Simulation summary

[r2SCAN+rVV10] amorphous SiO2 with 4.1 OH per nm², etch step (*O)SiF3 + HF(g) → *OH + SiF4(g) (HF breaking the last Si-O back bond, with a neighbouring group of the surface as the proton's relay; once the site has reacted with 1 HF), at a site where one Si atom starts bonded to F at 1.56, F at 1.57, F at 1.57, O at 1.59 Å, 1.45 nm² cell (remark: this method missed its lab check on barriers; a higher saddle may lie on the way; a lower path may exist; one patch of a glass that a learned potential made; one site of one small amorphous model; the saddle covers only a later part of the step; the surface is metastable, as it has a lower form): activation energy from the adsorbed state = 2.30 eV, apparent activation barrier relative to the separated reactants = 1.53 eV
[RPBE//r2SCAN+rVV10] Si(100)-(2×1), with one OH and one H on each dimer, and every OH on the same side of the row, reaction O-H* + MoO2Cl2 → O-MoO2Cl* + HCl (first ligand exchange), 1.18 nm² cell (remark: r2SCAN+rVV10 missed its lab check on barriers): activation energy from the adsorbed state = 0.74 eV, relative energy of the transition state (zero = separated reactants) = 1.04 eV, reverse activation barrier measured from the adsorbed final state = 0.29 eV, ΔE‡_overall, largest rise from any state to a subsequent one, desorption step included = 1.04 eV
[RPBE//r2SCAN+rVV10] amorphous Al2O3 with a surface F coverage of 7.2 nm⁻², etch step *AlF + HCl(g) → *AlF-Cl + H (on 1 O) (HCl splitting its H-Cl bond), at a site with one Al that starts bonded to F at 1.78, O at 1.80, O at 1.88, O at 1.88 and O at 1.88 Å, 1.11 nm² cell (remark: not checked against measurements; a lower path may exist; a surface atom is also pulled from its site; one patch of a glass that a learned potential made; one site of one small amorphous model; the surface is metastable, as it has a lower form): activation energy from the adsorbed state = 0.48 eV, transition state energy ETS referenced to the free reactants = 0.21 eV, ΔE‡_rev = 1.17 eV
[ωB97M-V//r2SCAN+rVV10] β-Si3N4(0001) with 6.0 OH and 6.0 NH per nm², carrying the product of O-H* + MoO2Br2 → O-MoO2Br* + HBr, reaction MoO2Br* + H2 → MoHO2* + HBr, 1.50 nm² cell (remark: not checked against measurements; the reference surface relaxed to a lower form; the slab has a lower form): activation barrier from the adsorbed state = 1.51 eV, ΔETS (vs. separated reactants) = 1.41 eV, ΔE_rxn (separated reactants → adsorbed products) = 0.91 eV, ΔE, separated reactants → separated products = 1.25 eV, desorption energy E_des of the gas-phase product = 0.34 eV
[optB88-vdW//r2SCAN+rVV10] amorphous HfO2 with 6.7 OH per nm², reaction [C5H7O2]* + Ru(EtCp)2 → EtCp* + [C5H7O2]Ru(EtCp)* (Ru(EtCp)2 = bis(ethylcyclopentadienyl)ruthenium) at a full inhibitor layer of acetylacetone (enol) (bound by Hacac + OH* → C5H7O2* + H2O; 3.3 per nm²), 1.19 nm² cell (remark: not checked against measurements; crowded by its periodic images; from a constrained structure, not a true saddle; one patch of a glass that a learned potential made): activation barrier from the adsorbed state = 4.46 eV
[RPBE//r2SCAN+rVV10] stepped H-covered Si(001)-(2×1) with SB steps of the nonrebonded type, reaction H* + H* → H2(g) (recombinative desorption) at two neighbouring atoms of a step's edge (Si-H and Ge-H), 4.73 nm² cell (remark: r2SCAN+rVV10 missed its lab check on barriers; a spin crossing wasn't calculated; a state with two lone dangling bonds may have a lower, spin-polarized form): activation energy barrier (Ea) = 1.96 eV, reverse activation barrier measured from the adsorbed final state = 0.06 eV